Compound; Symmetry; System; Method; Result
CaY7Si3O16(AsO4); P1; neutral O vacancy; r2SCAN meta-GGA; vacancy-induced change in total magnetic moment 0.00 Bohr magnetons
hexagonal RbY21Ni14Si14Cl14; P-6; -; r2SCAN+rVV10; heat of formation -1.4 eV/atom
MnCo; Pm-3m; -; r2SCAN meta-GGA; "elastic shear modulus 119 GPa; E 300 GPa"
orthorhombic ordered MgTe0.25Se0.5S0.25; Pmm2; -; r2SCAN+rVV10; heat of formation -1.4 eV/atom
monoclinic Cs4TiO4 (cesium orthotitanate); P21/c; -; r2SCAN meta-GGA; bulk modulus B0 28 GPa
orthorhombic Rb2AgVSe4; Fddd; (0 1 1) face; r2SCAN+rVV10; γ_surf 0.2 J/m²
orthorhombic MgCuGa2; Cmcm; (0 1 0) face; r2SCAN meta-GGA; γ_surf 1.0 J/m²
hexagonal Zr3CuBe5; P-62m; (0001) face; r2SCAN meta-GGA; γ_surf 2.1 J/m²
ScVFe2; Fm-3m; (331) surface; r2SCAN meta-GGA; WF 3.7 eV
tetragonal ordered MgTe0.25Se0.75; I-42m; lithium substitutional on magnesium; the study of a defect (r2SCAN+rVV10, along one configuration coordinate); "width of the acceptor-related luminescence band at room temperature 0.44 eV; defect Huang-Rhys factor S 23.5"
monoclinic Cs2In2Sb2As; P21/c; -; r2SCAN+rVV10; bulk modulus B0 21 GPa
tetragonal GdBi3O6; P-4; -; r2SCAN meta-GGA; heat of formation -1.8 eV/atom
monoclinic NbNCl2; C2/m; -; r2SCAN+rVV10; "volumetric mass density 3.52 g/cm³; signed distance to the hull of all other phases (positive above) -8 meV/atom; cohesive energy Ec 4.96 eV/atom"
trigonal Ge(SeO4)2; P-3; -; r2SCAN+rVV10; "elastic shear modulus 36 GPa; E 84 GPa"
monoclinic AgIn(SO4)2; C2/m; -; HSE06 hybrid DFT; heat of formation -1.4 eV/atom
Cu2ZnSiTe4; I-4; -; DD-RSH-CAM with spin-orbit coupling; calculated excess of the smallest direct bandgap over the fundamental bandgap at the DD-RSH-CAM level 0.21 eV
tetragonal Ti3GeO8; P-4m2; -; r2SCAN+U; bulk modulus B0 200 GPa
Ta2Sb; P4/nmm; -; r2SCAN+D4; heat of formation -0.1 eV/atom
CsVO3; Pbcm; -; r2SCAN meta-GGA; "volumetric mass density 3.97 g/cm³; signed distance to the hull of all other phases (positive above) -24 meV/atom; cohesive energy Ec 5.33 eV/atom"
triclinic KZn7Pd7NbF48; P1; -; r2SCAN0; calculated bandgap energy 5.1 eV
Zn5O4S; Cmc21; -; HSE06 hybrid DFT; calculated bandgap energy 2.6 eV
orthorhombic Li5TiP3; Imm2; (0 1 0) face; r2SCAN meta-GGA; valence band maximum below the vacuum level 4.4 eV
monoclinic ordered ZrGe0.125Si0.875; Cm; -; r2SCAN meta-GGA; "elastic shear modulus 96 GPa; E 237 GPa"
CaTi4Sn3O12; P-1; -; DFT (PBEsol); volumetric mass density 4.56 g/cm³